2H-WSe₂:V (P63/mmc, [V] = 6.7×10²⁰ cm⁻³, 4.17% of W sites), bulk layered crystal, periodic array of neutral dopants, at the undoped r2SCAN+rVV10 lattice, no spin-orbit coupling by LAK on r²SCAN+rVV10 geometries (remark: not checked against measurements) → hole Fermi energy E_v − E_F of the undoped host at equal hole density in the rigid-band approximation 0.300 eV, density of states at E_F with the host bands unperturbed and E_F shifted to give the same hole concentration 5.2e+21 per eV per cm³